[HSE06 hybrid DFT] trigonal CsKSeF6 (#149): theoretical largest Eg near the Fermi energy = 5.846 eV, theoretical electronic gap between occupied and empty levels = 5.846 eV